Ti3SnO8 [C222] by LDA -> energy of mixing from TiO2 and SnO2 in the I41/amd structure 24.66 meV/atom
TiSnO4 [I-4m2, no. 119] by rigid-ion Morse (force field) -> energy of mixing from TiO2 and SnO2 in the I41/amd structure 12.22 meV/atom